DFT results

formula, case, method, μ [D]
gaseous Zr(SiMe3)(OMe)3, name: trimethoxo(trimethylsilyl)zirconium, ωB97M-V without VV10//ωB97X-D3(BJ), 2.78